Computed values

MACE-MPA-0 (machine-learned potential) gives CuAu3Ag6 (C2) a Hill-averaged shear modulus GH of 25.77 GPa, a Hill-averaged Young's modulus of 71.07 GPa, a highest Gamma-point phonon wavenumber of the calculated cell of 156.8 cm-1, an Au2Ag3–Cu2Ag3 mixing energy (Immm endmembers as reference) of 2.511 meV per atom, a Poisson's ratio (Hill) of 0.379 and a polycrystalline longitudinal sound velocity of 3.267 km/s.
PET-OMat-S (machine-learned potential) predicts that Sc3NiZn2 (Cmmm) has a Hill-averaged shear modulus GH of 40.72 GPa, a Hill-averaged Young's modulus of 104.5 GPa, a Poisson's ratio (Hill) of 0.283, a polycrystalline longitudinal sound velocity of 5.159 km/s, a polycrystalline shear wave velocity of 2.836 km/s and a Debye temperature from elastic constants of 360.9 K.
SevenNet-l3i5 (machine-learned potential) predicts that Sc3ZnO (Pm-3m) has a Hill-averaged shear modulus GH of 36.94 GPa, a Hill-averaged Young's modulus of 96.98 GPa, a second-order elastic constant C11 of 137.4 GPa, a second-order elastic constant C12 of 60.70 GPa, a second-order elastic constant C44 of 36.04 GPa and a Poisson's ratio (Hill) of 0.313.
PET-OMat-S (machine-learned potential) predicts that Fe9Al2Ga (Immm) has a Hill-averaged shear modulus GH of 45.28 GPa, a Hill-averaged Young's modulus of 121.0 GPa, a highest Gamma-point phonon wavenumber of the calculated cell of 362.8 cm-1, a Fe3Ga–Fe3Al mixing energy (Fm-3m endmembers as reference) of -1.020 meV per atom, a Poisson's ratio (Hill) of 0.336 and a polycrystalline longitudinal sound velocity of 4.989 km/s.
PET-OMat-S+D3(BJ) (machine-learned potential) gives InGaAl3Sb5 (Cm) a Hill-averaged shear modulus GH of 25.75 GPa, a Hill-averaged Young's modulus of 66.03 GPa, a Poisson's ratio (Hill) of 0.282, a hardness (Vickers, empirical estimate) of 3.889 GPa, a polycrystalline longitudinal sound velocity of 4.196 km/s and a polycrystalline shear wave velocity of 2.312 km/s.
PET-OMat-S (machine-learned potential) gives NbWMn4 (P-3m1) a Hill-averaged shear modulus GH of 74.61 GPa, a Hill-averaged Young's modulus of 201.7 GPa, a second-order elastic constant C11 of 332.5 GPa, a second-order elastic constant C12 of 182.5 GPa, a second-order elastic constant C13 of 170.1 GPa and a second-order elastic constant C33 of 327.9 GPa.
MACE-MPA-0 (machine-learned potential) predicts that ZnCdSe4 (P21/c) has a Hill-averaged shear modulus GH of 19.38 GPa, a Hill-averaged Young's modulus of 51.80 GPa, a highest Gamma-point phonon wavenumber of the calculated cell of 249.3 cm-1, a CdSe2–ZnSe2 mixing energy (Pa-3 endmembers as reference) of 5.563 meV per atom, a Poisson's ratio (Hill) of 0.337 and a polycrystalline longitudinal sound velocity of 3.701 km/s.
PET-OMat-S+D3(BJ) (machine-learned potential) gives CaLaAgTe3 (P21/m) a Hill-averaged shear modulus GH of 23.58 GPa, a Hill-averaged Young's modulus of 59.47 GPa, a Poisson's ratio (Hill) of 0.261, a polycrystalline longitudinal sound velocity of 3.441 km/s, a polycrystalline shear wave velocity of 1.956 km/s and a Debye temperature from elastic constants of 208.2 K.
PET-MAD-S 1.6 (machine-learned potential) gives YSc2CuAl3Ge2 (Amm2) a Hill-averaged shear modulus GH of 56.05 GPa, a Hill-averaged Young's modulus of 139.0 GPa, a Poisson's ratio (Hill) of 0.240, a polycrystalline longitudinal sound velocity of 5.825 km/s, a polycrystalline shear wave velocity of 3.406 km/s and a Debye temperature from elastic constants of 429.9 K.
PET-OMat-S (machine-learned potential) gives Ta4CrMn (Amm2) a Hill-averaged shear modulus GH of 61.47 GPa, a Hill-averaged Young's modulus of 167.9 GPa, a highest Gamma-point phonon wavenumber of the calculated cell of 235.3 cm-1, a Cr5Mn–Ta5Mn mixing energy (Cmmm endmembers as reference) of -17.87 meV per atom, a Poisson's ratio (Hill) of 0.365 and a polycrystalline longitudinal sound velocity of 4.475 km/s.
PBEsol predicts that chalcopyrite CuGaSe2 (I-42d) has a Hill-averaged shear modulus GH of 30.73 GPa, a Hill-averaged Young's modulus of 80.51 GPa, a second-order elastic constant C11 of 96.43 GPa, a second-order elastic constant C12 of 57.97 GPa, a second-order elastic constant C13 of 57.87 GPa and a second-order elastic constant C33 of 95.61 GPa.
r2SCAN predicts that chalcopyrite cadmium silicon diphosphide has a Hill-averaged shear modulus GH of 42.57 GPa, a Hill-averaged Young's modulus of 109.1 GPa, a second-order elastic constant C11 of 127.0 GPa, a second-order elastic constant C12 of 58.69 GPa, a second-order elastic constant C13 of 66.74 GPa and a second-order elastic constant C33 of 109.6 GPa.
HSE06 predicts that ytterbium orthoniobate (I41/amd) has a Hill-averaged shear modulus GH of 34.67 GPa, a Hill-averaged Young's modulus of 96.42 GPa, a second-order elastic constant C11 of 253.7 GPa, a second-order elastic constant C12 of 87.50 GPa, a second-order elastic constant C13 of 91.38 GPa and a second-order elastic constant C33 of 274.4 GPa.
LDA predicts that Rb2K2OBr2 (I4/mmm) has a Hill-averaged shear modulus GH of 9.52 GPa, a Hill-averaged Young's modulus of 24.98 GPa, a second-order elastic constant C11 of 49.71 GPa, a second-order elastic constant C12 of 10.52 GPa and a second-order elastic constant C13 of 9.11 GPa.
MACE-MPA-0 (machine-learned potential) predicts that Ca2Pb3As3O12Br (P63/m) has a Hill-averaged shear modulus GH of 26.30 GPa, a Hill-averaged Young's modulus of 68.55 GPa, a second-order elastic constant C11 of 89.02 GPa, a second-order elastic constant C12 of 32.24 GPa, a second-order elastic constant C13 of 43.97 GPa and a second-order elastic constant C33 of 111.7 GPa.
PET-MAD-S 1.6 (machine-learned potential) predicts that MgZr2Mo (P4/mmm) has a Hill-averaged shear modulus GH of 29.05 GPa, a Hill-averaged Young's modulus of 76.57 GPa, a second-order elastic constant C11 of 146.4 GPa, a second-order elastic constant C12 of 54.29 GPa, a second-order elastic constant C13 of 51.05 GPa and a second-order elastic constant C33 of 70.36 GPa.
MACE-MPA-0 (machine-learned potential) predicts that Sc3NO3 (P21/m) has a Hill-averaged shear modulus GH of 84.46 GPa, a Hill-averaged Young's modulus of 215.5 GPa, a Poisson's ratio (Hill) of 0.276, a polycrystalline longitudinal sound velocity of 8.273 km/s, a polycrystalline shear wave velocity of 4.605 km/s and a Debye temperature from elastic constants of 672.0 K.
SevenNet-0 (machine-learned potential) predicts that VIr2TeSe5 (Cm) has a Hill-averaged shear modulus GH of 23.44 GPa, a Hill-averaged Young's modulus of 62.49 GPa, a highest Gamma-point phonon wavenumber of the calculated cell of 234.0 cm-1, a VIr2Te6–VIr2Se6 mixing energy (C2/m endmembers as reference) of 26.62 meV per atom, a Poisson's ratio (Hill) of 0.333 and a polycrystalline longitudinal sound velocity of 3.318 km/s.
SevenNet-l3i5 (machine-learned potential) predicts that Cr3Rh5 (Amm2) has a Hill-averaged shear modulus GH of 62.20 GPa, a Hill-averaged Young's modulus of 171.1 GPa, a Poisson's ratio (Hill) of 0.376, a polycrystalline longitudinal sound velocity of 5.486 km/s, a polycrystalline shear wave velocity of 2.448 km/s and a Debye temperature from elastic constants of 346.1 K.
PET-OMat-S+D3(BJ) (machine-learned potential) gives Hf4ZrS10 (C2/m) a Hill-averaged shear modulus GH of 28.87 GPa, a Hill-averaged Young's modulus of 70.48 GPa and a Poisson's ratio (Hill) of 0.221.
MACE-MPA-0 (machine-learned potential) predicts that Mg2HgS3 (Fdd2) has a Hill-averaged shear modulus GH of 17.99 GPa, a Hill-averaged Young's modulus of 48.54 GPa and a Poisson's ratio (Hill) of 0.349.
MACE-MPA-0 (machine-learned potential) gives Zn2SnSiN4 (Pmn21) a Hill-averaged shear modulus GH of 81.46 GPa, a Hill-averaged Young's modulus of 208.3 GPa, a Poisson's ratio (Hill) of 0.278, a polycrystalline longitudinal sound velocity of 6.838 km/s, a polycrystalline shear wave velocity of 3.790 km/s and a Debye temperature from elastic constants of 545.9 K.
SevenNet-0 (machine-learned potential) predicts that PdPt5AlIn (Immm) has a Hill-averaged shear modulus GH of 48.27 GPa, a Hill-averaged Young's modulus of 134.4 GPa, a highest Gamma-point phonon wavenumber of the calculated cell of 176.9 cm-1, a Pd6AlIn–Pt6AlIn mixing energy (Fm-3m endmembers as reference) of -16.79 meV per atom, a Poisson's ratio (Hill) of 0.392 and a polycrystalline longitudinal sound velocity of 4.128 km/s.
PET-OMat-S (machine-learned potential) gives CaLi4AsP (P2/m) a Hill-averaged shear modulus GH of 35.29 GPa, a Hill-averaged Young's modulus of 82.62 GPa, a highest Gamma-point phonon wavenumber of the calculated cell of 476.4 cm-1, a CaLi4P2–CaLi4As2 mixing energy (R-3m endmembers as reference) of 2.684 meV per atom, a Poisson's ratio (Hill) of 0.171 and a polycrystalline longitudinal sound velocity of 6.113 km/s.